Calculated properties

We ran PET-OMAD-S (machine-learned potential) on alpha-Y2Si2O7 (P-1) (-1% uniaxial strain along [001]) and found that its energy relative to the unstrained cell is 0.522 meV/atom and its uniaxial stress, positive in tension is -1.375 GPa.

When monoclinic SnGeSeTe (Pm, No. 6) (+3% (001) biaxial strain) is calculated with rev-vdW-DF2, the energy relative to the unstrained cell is 9.910 meV/atom and the mean in-plane stress, positive in tension is 1.834 GPa.

When scheelite SrWO4 (shear strain of +4.5% between the [001] and [100] directions) is calculated with vdW-DF, the energy relative to the unstrained cell is 3.197 meV/atom and the shear stress is 1.440 GPa.

We ran DFT (r2SCAN) on antiperovskite Ti3AlN (-3% (111) biaxial strain) and found that its energy relative to the unstrained cell is 17.30 meV/atom and its mean in-plane stress, positive in tension is -7.067 GPa.

When hexagonal TiAgGa intermetallic (P63/mmc, No. 194) (+1.5% (0001) biaxial strain) is calculated with DFT-PBEsol (remark: doubtful), the energy relative to the unstrained cell is 5.484 meV/atom.

When InGa7Se7S (P3m1) (+3% biaxial strain in the (0001) plane) is calculated with rev-vdW-DF2, the energy relative to the unstrained cell is 13.00 meV/atom and the mean in-plane stress, positive in tension is 2.685 GPa.

When tetragonal La4ZnCdAs8 (lanthanum zinc cadmium arsenide) (I-42m, No. 121) (uniaxially strained by +1.5% along [100]) is calculated with PET-OMat-S (machine-learned potential), the energy relative to the unstrained cell is 1.804 meV/atom and the uniaxial stress, positive in tension is 1.520 GPa.

When tetragonal Pt5Pd2Zn intermetallic (I4/mmm, No. 139) (-1.2% (100) biaxial strain) is calculated with PET-OMAD-S (machine-learned potential), the energy relative to the unstrained cell is 2.697 meV/atom and the mean in-plane stress, positive in tension is -2.565 GPa.

We ran CHGNet 0.3.0 (machine-learned potential) on stannite-type Cu2CdSnTe4 (uniaxially strained by +2% along [110]) and found that its energy relative to the unstrained cell is 0.342 meV/atom and its uniaxial stress, positive in tension is 0.206 GPa.

We ran PET-OMAD-S+D3(BJ) (machine-learned potential) on trigonal In5Ga2AlN8 (indium gallium aluminum nitride) (P3m1, No. 156) (shear strain of +1.12% between the [1-100] and [11-20] directions) and found that its energy relative to the unstrained cell is 0.336 meV/atom and its shear stress is 0.694 GPa.

We ran PET-MAD-S 1.6 (machine-learned potential) on hexagonal Hf2CSe (P63/mmc, No. 194) (biaxially strained by +2.4% in the (0001) plane, cell otherwise fixed) and found that its energy relative to the unstrained cell is 19.75 meV/atom and its mean in-plane stress, positive in tension is 7.976 GPa.

We ran DFT (r2SCAN) on rhombohedral KNa2YCl6 (potassium sodium yttrium chloride) (R3, No. 146) (-1.5% (0001) biaxial strain) and found that its energy relative to the unstrained cell is 1.485 meV/atom and its mean in-plane stress, positive in tension is -0.504 GPa.